Calculated properties

Task: estimate the LDA result for AlGaAs2 (P3m1).
Answer: volume 22.3 A^3/atom